Computed values

According to HSE06 hybrid DFT, HgGe22P6H6 in R-3, rhombohedral has a calculated electronic band gap of 1.97 eV.
According to HSE06 hybrid DFT, MgZnAsBr in P-3m1, trigonal has a calculated electronic band gap of 1.53 eV.
According to DFT (PBEsol), MoTcN in P4/nmm, tetragonal has a shear modulus G of 129 GPa and a Young's modulus of 342 GPa.
At the HSE06 hybrid DFT level, Zn2SiS2 in Imm2, orthorhombic (temperature: 300) shows a largest eigenvalue of the κ_l tensor at 300 K (HSE06 + BTE) of 12.44 W/m·K, an average isotopically pure lattice thermal conductivity at 300 K (BTE, HSE06) of 11.71 W/m·K, a 4ph share of the total scattering rate of heat-carrying phonons at 300 K (HSE06 phonon BTE) of 9.4 %, a MFP below which phonons contribute 50% of κ_lat at 300 K (HSE06, BTE) of 213.9 nm, a κ_ph(300 K) along a from HSE06 Boltzmann transport calculations of 12.44 W/m·K and a BTE-calculated LTC along the b axis at 300 K using HSE06 of 9.85 W/m·K.
At the HSEsol level, Ga2AlAs3 in C2, monoclinic shows a calculated E_g^SOC of 1.80 eV and a decomposition energy ΔE_d (compound minus competing phases) of 3 meV per atom.
At the G0W0@r2SCAN (with r2SCAN's spin-orbit coupling added) level, ordered Sn0.5Ge0.5S2 in I-42m, tetragonal shows a calculated lowest direct G₀W₀ quasiparticle gap including SOC of 2.70 eV and a calculated minimum direct gap minus fundamental gap from G0W0 with spin-orbit coupling of 0.26 eV.
At the r2SCAN meta-GGA level, PaNbO5 in Pbcm, orthorhombic shows a bulk modulus of 169 GPa.
At the r2SCAN meta-GGA level, V6IrSi (114) in P-4m2, tetragonal shows a workfunction of 4.25 eV.
According to r2SCAN meta-GGA, Na5Sc3Se4 in P-3m1 has a net magnetization of 0.00 μ_B/atom.
At the r2SCAN+rVV10 level, La7Te8 in Cmcm, orthorhombic shows a shear modulus G of 17 GPa and a Young's modulus of 45 GPa.
At the HSE06 hybrid DFT level, ordered Ga0.25Al0.75As in I-42m, tetragonal shows a calculated minimum direct band gap of 2.09 eV. When Ga0.25Al0.75As (alloy, F-43m) is measured, the smallest direct gap is 2.42 eV (300 K, Schottky barrier photoresponse).
According to r2SCAN meta-GGA, NaLi2Ca3Mg3SbAs2Te3 in P31m has a calculated minimum direct band gap of 2.40 eV.
According to AMSET without the carriers' screening of phonons (r2SCAN's bands fitted to HSE06's, with spin-orbit coupling), Cu4TiSe4 in R3m, rhombohedral (temperature: 300, bands: hse06, carriers: electrons, doping: 19) has an electron mobility at 300 K (AMSET) of 377 cm2/V·s, an AMSET electron mobility along the second-best axis at 300 K of 308 cm2/V·s, a fraction of electron scattering due to polar phonons in the pure crystal at 300 K of 96 %, a 1/τ_POP (electrons, pure crystal, 300 K) of 16.1 per ps, an AMSET-calculated mobility at 300 K for an electron concentration of 10¹⁹ cm⁻³ of 200 cm2/V·s and an electrical conductivity σ calculated with AMSET for 10¹⁹ cm⁻³ electron doping at 300 K of 320 S/cm.
According to QSGW, Tl2HgSnTe4 in I-42m, tetragonal has a minimum direct band gap (QSGW) of 1.22 eV.
At the r2SCAN meta-GGA level, LiAl3GeSb2 in P3m1, trigonal shows a formation energy of -0.29 eV atom⁻¹.
According to HSE06 hybrid DFT, chalcopyrite BeSiN2 in I-42d has a calculated electronic band gap of 4.87 eV.